{"compound": "SiH₂Cl adsorbate on the Si termination of TiSi₂(111) (C54 structure) with an existing titanium adlayer of 17.6 atoms nm⁻²", "system": "simulation cell of 1.36 nm² in the surface plane", "method": "rev-vdW-DF2", "remark": "the program warned about an electronic state; an adsorbed state may be short-lived", "net Bader charge of the adsorbate [e]": -1.49, "adsorption-induced work function change [eV]": 0.28, "ω_max of the adsorbate (harmonic) [1/cm]": 1724}
{"compound": "gas-phase dissociative ionization e⁻ + CH2SiMe3 → CH3Si(CH)(CH3)2⁺ (rearranged) + H + 2 e⁻", "system": "parent molecule: trimethylsilylmethyl radical", "method": "CCSD(T)//ωB97X-D3(BJ)", "remark": "not checked against measurements", "thermodynamic energy threshold E_thr at 0 K [eV]": 10.27}
{"compound": "ytterbium-doped ZrO₂, monoclinic P21/c polymorph, 6.25% cation-site substitution, 1.56% of O sites vacant as compensation", "system": "fully relaxed, single Zr₃₀Yb₂O₆₃ SQS", "method": "HSE06 on r2SCAN+rVV10 geometries", "remark": "not checked against measurements; 4f levels left out", "calculated band-gap energy (counting any defect levels) [eV]": 5.02}
{"compound": "W (110), bare", "system": "reaction Hf(NMe2)4 → Hf(NMe2)3* + NMe2* (Hf(NMe2)4 = tetrakis(dimethylamido)hafnium) at a full inhibitor layer of butyl(dimethylamino)dimethylsilane (bound by SiMe2(nBu)(NMe2) → SiC8H20N* + ½ H2; 2.0 per nm²), less one molecule per cell,, A = 1.48 nm², P = 10 Pa", "method": "transition-state theory on optB88-vdW//r2SCAN+rVV10", "remark": "not checked against measurements; from a constrained structure, not a true saddle; the product can fall back, so it assumes a further step that takes 1 s; the top may be a constrained point on the way into the layer; with estimated vibrations", "log10(r_net / s⁻¹) per site at 150 °C, competing reactions neglected": -0.7, "log10(r_net / s⁻¹) per site at 250 °C, competing reactions neglected": -4.2, "log10(r_net / s⁻¹) per site at 350 °C, competing reactions neglected": -6.7}
{"compound": "GaAs", "space_group": "#216", "system": "under [111] uniaxial compressive stress", "method": "DFT (r2SCAN)", "transverse strain perpendicular to the loading direction and to [11̄0] at 0.8% compressive strain [%]": 0.1, "transverse strain perpendicular to the loading direction and to [11̄0] at 2% compressive strain [%]": 0.4, "transverse strain perpendicular to the loading direction and to [11̄0] at 4% compressive strain [%]": 0.8, "transverse strain perpendicular to the loading direction and to [11̄0] at 6% compressive strain [%]": 1.3, "transverse strain perpendicular to the loading direction and to [11̄0] at 8% compressive strain [%]": 1.7, "transverse strain perpendicular to the loading direction and to [11̄0] at 10% compressive strain [%]": 2.3}
{"compound": "N₂O on unpassivated, bare Cu(111)", "system": "molecularly adsorbed at 1.14 per nm²", "method": "rev-vdW-DF2", "remark": "the same calculation in r2SCAN+rVV10 missed its lab check; at best metastable, as a reacted form is lower in r2SCAN+rVV10", "E_ads (negative for stable adsorption) [eV]": -0.15}
{"compound": "amorphous In-Ga-Zn oxide (In:Ga:Zn = 10:1:1)", "system": "In atom (bonded to 6 O; 3.85 Å from the defect) at interstitial H (charge -1; as a hydroxyl; nearest metals In at 2.6 Å, In at 2.6 Å, In at 2.6 Å, In at 2.7 Å and In at 3.4 Å)", "method": "HSE06 on r2SCAN geometries", "remark": "such values missed their lab check, which had only other elements; a learned potential made the glass; it may ionize in a larger cell; metals trap two of the electrons, and in HSE06 such forms are almost never as stable as charge +1", "¹¹⁵In C_Q [MHz]": 150}
{"compound": "Zr₄Al₃", "space_group": "#191", "system": "off-center Cl on the Zr site, Zr site, Wyckoff 2e", "method": "DFT (r2SCAN)", "relaxation volume in a 189-site supercell [Å³]": -0.4, "nearest defect atom–Zr distance [angstrom]": 2.40, "Cl defect-atom offset from the site center, Δr [angstrom]": 0.89}
{"compound": "gas-phase dissociative ionization e⁻ + iPrCpH → C8H11⁺ (SMILES C[C](C)C1=CC=CC1) + H + 2 e⁻", "system": "parent molecule: 1-isopropylcyclopentadiene", "method": "B2GP-PLYP-D3(BJ)//ωB97X-D3(BJ)", "remark": "this method's mean absolute error is over its lab check's limit", "thermodynamic energy threshold E_thr at 0 K [eV]": 9.41}
{"compound": "gas-phase reaction Ti(NMe2)4 + HF → TiF(NMe2)3 + HNMe2", "method": "transition-state theory on PBE0-D3(BJ)", "remark": "not checked against measurements; the reactants first form a complex; the barrier from the reactants' complex may be much higher", "log10 of the rate per molecule in s⁻¹ at a co-reactant partial pressure of 100 Pa and 300 °C": 6.2, "log10 of the rate per molecule in s⁻¹ at a co-reactant partial pressure of 100 Pa and 400 °C": 5.7}
{"compound": "adsorbed Cu6 cluster on an α-cristobalite SiO₂(101) slab with areal densities of 2.4 nm⁻² for OSi(CH3)3 and 2.4 nm⁻² for OH", "system": "lowest total energy among the structures sampled, no cluster-surface reaction", "method": "r2SCAN+rVV10", "remark": "this method missed its lab check; an atom lies within the surface; may include a change of the surface itself; includes the cost of raising sunken adatoms to the surface", "cluster binding energy per atom vs. separated adatoms on the surface (positive = bound) [eV]": 1.70, "binding energy of one atom to the rest of the adsorbed cluster, relative to an isolated adatom (positive if bound) [eV]": 2.51}
{"compound": "AlP", "space_group": "#216", "system": "N_P at the (111) intrinsic stacking fault, defect charge 0, its bulk site taken as zero", "method": "r2SCAN (VASP)", "remark": "not checked against measurements", "site energy E_site in hexagonal (ABA) stacking at a distance of 0.4 Å from the central plane of the fault in the anion-face direction [eV]": 0.002, "E_site at d = 2.8 Å from the fault center (cation-face side, hexagonal layer) [eV]": -0.011, "site energy at 3.6 Å from the fault center toward the anion face (cubic stacking) [eV]": 0.016, "E_site at d = 5.9 Å from the fault center (cation-face side, cubic layer) [eV]": 0.003, "site energy at 9.9 Å from the fault center toward the anion face (cubic stacking) [eV]": 0.001}
{"compound": "substitutional defect Si_Se in an unsupported 1T-PtSe₂ sheet one monolayer thick", "method": "hybrid DFT (HSE06)", "remark": "such values missed their lab check", "trap level Et − Ev (+1/0) [eV]": -0.03, "trap depth Ec − Et (+1/0) [eV]": 2.01, "(+1/0) charge transition level relative to the vacuum level [eV]": -6.16, "trap level Et − Ev (0/-1) [eV]": 1.68, "trap depth Ec − Et (0/-1) [eV]": 0.30, "(0/-1) charge transition level relative to the vacuum level [eV]": -4.45}
{"compound": "aqueous-phase reaction between H₂O and GeCl(OH)₃ forming HCl and Ge(OH)₄", "system": "pure water as a continuum only, non-dissociated solutes at 1 mol/L", "method": "r2SCAN-D4/SMD//B3LYP-D4", "remark": "checked against only a few measurements", "free energy of reaction ΔGr (T = 25 °C) [kJ mol⁻¹]": 27.3}
{"compound": "amorphous Ga-Zn-O with Ga:Zn = 1:2", "system": "H atom (neighbours Zn at 1.66 Å (which has 3 O), Zn at 1.70 Å (3 O); nearest O at 2.62 and 2.67 Å) at an O vacancy holding one H (charge 0; as H on metal; the missing O was bonded to 4 Zn; nearest metals Zn at 1.7 Å, Zn at 2.0 Å, Zn at 2.3 Å, Zn at 2.7 Å and Zn at 3.2 Å)", "method": "DFT (r2SCAN)", "remark": "a learned potential made the glass; it may ionize in a larger cell; this form is never the stable one in HSE06", "integrated s spin density within the atom's PAW sphere [electrons]": 0.001}
{"compound": "reaction V(O)(OH)₂(OV(O)(OH)₂) + H₂O = 2 V(O)(OH)₃ in aqueous medium", "system": "pure water as a continuum only, non-dissociated solutes at 1 mol/L", "method": "ωB97M-V/C-PCM//B3LYP-D4", "remark": "checked against only a few measurements", "free energy of reaction ΔGr (T = 25 °C) [kJ mol⁻¹]": 2.6}